Simulation summary

## CaIrInGa (C2/m)
r2SCAN meta-GGA results
magnitude of the In quadrupole coupling constant: 162 MHz
highest-frequency In NQR line: 25.5 MHz
gallium electric field gradient (V_zz): 8.51 ×10²¹ V/m²
Ga quadrupolar asymmetry parameter η_Q: 0.07
magnitude of the Ga quadrupole coupling constant: 35.2 MHz
highest-frequency Ga NQR line: 17.6 MHz

## Zr3Al (P6_3/mmc)
r2SCAN meta-GGA results
magnitude of the Al quadrupole coupling constant: 0.396 MHz
highest-frequency Al NQR line: 0.119 MHz

## La2Pt4Si3Sb (P-4m2)
r2SCAN meta-GGA results
magnitude of the Sb quadrupole coupling constant: 218 MHz
highest-frequency Sb NQR line: 65.4 MHz

## Ba3Ti2VO9 (C2/m)
r²SCAN+U results
magnitude of the V quadrupole coupling constant: 0.257 MHz
highest-frequency V NQR line: 0.055 MHz

## KLaIn2Br6 (R3)
r²SCAN+rVV10 results
magnitude of the La quadrupole coupling constant: 12.0 MHz
highest-frequency La NQR line: 2.56 MHz

## MgNiGe2 (P4/nmm)
r2SCAN meta-GGA results
magnitude of the Ni quadrupole coupling constant: 15.1 MHz
highest-frequency Ni NQR line: 7.54 MHz

## Tl3Mn2GeCl9 (P-3m1)
r²SCAN+U+rVV10 results
magnitude of the Ge quadrupole coupling constant: 0.561 MHz
highest-frequency Ge NQR line: 0.093 MHz

## MgPd4GaAl2 (R-3m)
r2SCAN meta-GGA results
magnitude of the Ga quadrupole coupling constant: 4.34 MHz
highest-frequency Ga NQR line: 2.17 MHz
aluminum electric field gradient (V_zz): 0.12 ×10²¹ V/m²
Al quadrupolar asymmetry parameter η_Q: 0.00
magnitude of the Al quadrupole coupling constant: 0.426 MHz
highest-frequency Al NQR line: 0.128 MHz

## RbLiUCl6 (P-31c)
r²SCAN+U results
magnitude of the Li quadrupole coupling constant: 0.013 MHz
highest-frequency Li NQR line: 0.007 MHz
chlorine electric field gradient (V_zz): 3.44 ×10²¹ V/m²
Cl quadrupolar asymmetry parameter η_Q: 0.75
magnitude of the Cl quadrupole coupling constant: 6.79 MHz
highest-frequency Cl NQR line: 3.70 MHz

## Cs2ZrSe3 (Cmcm)
r²SCAN+rVV10 results
magnitude of the Zr quadrupole coupling constant: 14.9 MHz
highest-frequency Zr NQR line: 4.04 MHz

## NaScVBr6 (P-31c)
r²SCAN+U+rVV10 results
magnitude of the Sc quadrupole coupling constant: 0.282 MHz
highest-frequency Sc NQR line: 0.060 MHz
vanadium electric field gradient (V_zz): -0.133 ×10²¹ V/m²
V quadrupolar asymmetry parameter η_Q: 0.00
magnitude of the V quadrupole coupling constant: 0.167 MHz
highest-frequency V NQR line: 0.036 MHz

## MnCuGaAl (Pmmm)
r2SCAN meta-GGA results
magnitude of the Cu quadrupole coupling constant: 13.5 MHz
highest-frequency Cu NQR line: 6.87 MHz
gallium electric field gradient (V_zz): 4.18 ×10²¹ V/m²
Ga quadrupolar asymmetry parameter η_Q: 0.12
magnitude of the Ga quadrupole coupling constant: 17.3 MHz
highest-frequency Ga NQR line: 8.66 MHz

## CuNi2Ge4O12 (P-1)
r²SCAN+U results
magnitude of the Ni quadrupole coupling constant: 3.68 MHz
highest-frequency Ni NQR line: 2.07 MHz

## CsLiFe2Cl8 (C2/m)
r²SCAN+U+rVV10 results
magnitude of the Li quadrupole coupling constant: 0.036 MHz
highest-frequency Li NQR line: 0.021 MHz
iron electric field gradient (V_zz): -1.44 ×10²¹ V/m²
Fe quadrupolar asymmetry parameter η_Q: 0.45

## CsNaBaBr4 (P2_1/m)
r²SCAN+rVV10 results
magnitude of the Na quadrupole coupling constant: 1.71 MHz
highest-frequency Na NQR line: 0.881 MHz
barium electric field gradient (V_zz): 6.81 ×10²¹ V/m²
Ba quadrupolar asymmetry parameter η_Q: 0.78
magnitude of the Ba quadrupole coupling constant: 38.8 MHz
highest-frequency Ba NQR line: 21.3 MHz

## CaPdIO6 (P-31c)
r2SCAN meta-GGA results
magnitude of the I quadrupole coupling constant: 50.5 MHz
highest-frequency I NQR line: 13.6 MHz
oxygen electric field gradient (V_zz): -14.4 ×10²¹ V/m²
O quadrupolar asymmetry parameter η_Q: 0.68
magnitude of the O quadrupole coupling constant: 8.90 MHz
highest-frequency O NQR line: 2.48 MHz

## K2Ba2O3 (C2/m)
r²SCAN+rVV10 results
magnitude of the Ba quadrupole coupling constant: 136 MHz
highest-frequency Ba NQR line: 68.3 MHz

## CaCrF4 (I4/mcm)
r²SCAN+U results
magnitude of the Cr quadrupole coupling constant: 1.32 MHz
highest-frequency Cr NQR line: 0.753 MHz
fluorine electric field gradient (V_zz): 4.63 ×10²¹ V/m²
F quadrupolar asymmetry parameter η_Q: 0.50

## MgPdSn2 (P2_1/m)
r2SCAN meta-GGA results
magnitude of the Pd quadrupole coupling constant: 19.9 MHz
highest-frequency Pd NQR line: 5.52 MHz
tin electric field gradient (V_zz): 7.15 ×10²¹ V/m²
Sn quadrupolar asymmetry parameter η_Q: 0.25

## KGdTeSe (R3m)
r²SCAN+rVV10 results
magnitude of the Gd quadrupole coupling constant: 65.9 MHz
highest-frequency Gd NQR line: 33.0 MHz
tellurium electric field gradient (V_zz): 1.85 ×10²¹ V/m²
Te quadrupolar asymmetry parameter η_Q: 0.01
selenium electric field gradient (V_zz): -1.05 ×10²¹ V/m²
Se quadrupolar asymmetry parameter η_Q: 0.03

## Ti4InBi (Cmmm)
r2SCAN meta-GGA results
magnitude of the Bi quadrupole coupling constant: 77.5 MHz
highest-frequency Bi NQR line: 12.3 MHz

## Rb2Au2ZrSe4 (C222)
r²SCAN+rVV10 results
magnitude of the Zr quadrupole coupling constant: 5.86 MHz
highest-frequency Zr NQR line: 1.76 MHz
selenium electric field gradient (V_zz): 17.0 ×10²¹ V/m²
Se quadrupolar asymmetry parameter η_Q: 0.79

## NbPtGe (Pnma)
r2SCAN meta-GGA results
magnitude of the Ge quadrupole coupling constant: 11.2 MHz
highest-frequency Ge NQR line: 1.85 MHz

## SrGa2O4 (strontium gallate) (I-42d)
r2SCAN meta-GGA results
magnitude of the Ga quadrupole coupling constant: 22.9 MHz
highest-frequency Ga NQR line: 12.3 MHz
oxygen electric field gradient (V_zz): 9.36 ×10²¹ V/m²
O quadrupolar asymmetry parameter η_Q: 0.56
magnitude of the O quadrupole coupling constant: 5.80 MHz
highest-frequency O NQR line: 1.65 MHz